Computed values

At the DFT-r2SCAN level, Bi at the Mo(110)/α-Al2O3(0001) coincidence interface with Al-terminated α-Al2O3 (minimum-energy site, areal solute density 1/0.77 nm⁻², commensurate 11:4 surface cells, θ = 7.1°, ε(Al2O3) = 2.4%, -3.9%) (remark: an idealized interface, with no sites tried inside the Al2O3) shows a smallest Bi-Mo spacing around the Bi solute of 2.82 angstrom, a smallest Bi-Al spacing around the Bi solute of 2.99 angstrom, a smallest Bi-O spacing around the Bi solute of 3.40 angstrom, a Bader charge of the Bi solute of -0.41 e and an atomic volume of the Bi solute (Voronoi) of 20.2 Å^3.